Simulation summary

ωB97X-D3(BJ) gives the gas-phase protolysis Pt(MeCp)(CH3)2I + HI → Pt(MeCp)(CH3)I2 + CH4 an entropy of the singlet transition state for step 1 of 2 relative to the separated reactants at 298 K and 1 bar of -159.7 J/(mol K) and a zero-point vibrational energy (ZPVE) of the transition state relative to the separated reactants for singlet step 1 of 2 of 1.1 kJ mol⁻¹.
ωB97X-D3(BJ) predicts that the gas-phase ligand exchange PtH(CH3)(cod) + SiH4 → PtH2(cod) + SiH3CH3 (cod: 1,5-cyclooctadiene) has an entropy of the singlet transition state for step 1 of 2 relative to the separated reactants at 298 K and 1 bar of -162.0 J/(mol K) and a zero-point vibrational energy (ZPVE) of the transition state relative to the separated reactants for singlet step 1 of 2 of 8.9 kJ mol⁻¹.
ωB97X-D3(BJ) predicts that InCl3 + BBr3 → InBrCl2 + BBr2Cl (gas-phase ligand exchange) has an entropy of the singlet transition state for step 2 of 2 relative to the separated reactants at 298 K and 1 bar of -165.9 J/(mol K) and a zero-point vibrational energy (ZPVE) of the transition state relative to the separated reactants for singlet step 2 of 2 of 1.0 kJ mol⁻¹.
ωB97X-D3(BJ) gives gas-phase Ir(hfac)(CO)2 + N2H4 ⟶ Ir(NH2NH)(CO)2 + Hhfac (Hhfac: hexafluoroacetylacetone (enol), hfac: hexafluoroacetylacetonate) an entropy of the singlet transition state for step 2 of 2 relative to the separated reactants at 298 K and 1 bar of -164.5 J/(mol K) and a zero-point vibrational energy (ZPVE) of the transition state relative to the separated reactants for singlet step 2 of 2 of -6.3 kJ mol⁻¹.
ωB97X-D3(BJ) gives the gas-phase formation of CH3Si(CH3)2PH2 and HCl from SiCl(CH3)3 and PH3 by protonolysis an entropy of the singlet transition state for step 2 of 2 relative to the separated reactants at 298 K and 1 bar of -135.6 J/(mol K) and a zero-point vibrational energy (ZPVE) of the transition state relative to the separated reactants for singlet step 2 of 2 of 2.9 kJ mol⁻¹.
ωB97X-D3(BJ) gives the protonolysis reaction TaI5 + HN(CH3)2 → Ta(N(CH3)2)I4 + HI in the gas phase an entropy of the singlet transition state for step 2 of 2 relative to the separated reactants at 298 K and 1 bar of -169.9 J/(mol K) and a zero-point vibrational energy (ZPVE) of the transition state relative to the separated reactants for singlet step 2 of 2 of -11.4 kJ mol⁻¹.
ωB97X-D3(BJ) gives the gas-phase ligand exchange NiCp(NO) + Al(CH3)3 → Ni(CH3)(NO) + Al(CH3)2Cp (remark: spin-contaminated) an entropy of the singlet transition state for step 1 of 2 relative to the separated reactants at 298 K and 1 bar of -166.3 J/(mol K) and a zero-point vibrational energy (ZPVE) of the transition state relative to the separated reactants for singlet step 1 of 2 of 2.7 kJ mol⁻¹.
ωB97X-D3(BJ) (ωB97X-V for some structures) predicts that the insertion RuCl2(CO)3(g) + SiF2(g) → Ru(SiClF2)Cl(CO)3(g) has an entropy of the singlet transition state for step 2 of 2 relative to the separated reactants at 298 K and 1 bar of -185.9 J/(mol K) and a zero-point vibrational energy (ZPVE) of the transition state relative to the separated reactants for singlet step 2 of 2 of 5.8 kJ mol⁻¹.
ωB97X-D3(BJ) gives TiF4 + TiCl4 → TiClF3 + TiCl3F (gas-phase ligand exchange) an entropy of the singlet transition state for step 1 of 2 relative to the separated reactants at 298 K and 1 bar of -142.0 J/(mol K) and a zero-point vibrational energy (ZPVE) of the transition state relative to the separated reactants for singlet step 1 of 2 of 1.8 kJ mol⁻¹.
ωB97X-D3(BJ) predicts that the gas-phase ligand exchange Ni(CH2CHCH2)Cp + SiF4 → NiCpF + SiF3CH2CHCH2 (remark: spin-contaminated) has an entropy of the singlet transition state for step 1 of 2 relative to the separated reactants at 298 K and 1 bar of -169.0 J/(mol K) and a zero-point vibrational energy (ZPVE) of the transition state relative to the separated reactants for singlet step 1 of 2 of 0.9 kJ mol⁻¹.